Calculated properties

Experiment gives MnTe (P63/mmc) an ordered moment of 5 μB (NiAs type, for Mn). Within DFT (PBEsol), hexagonal MnTe is found to have a largest local magnetic moment (spin contribution) of 4.252 μB.
HfTi2VO8 [Cm] (-1.5% biaxial strain in the (001) plane) was studied in DFT (PBE), where its largest local magnetic moment (spin contribution) equals 0.918 μB, its E(ε) − E(0) equals 5.666 meV atom⁻¹ and its average in-plane normal stress (+ tensile, − compressive) equals -4.566 GPa.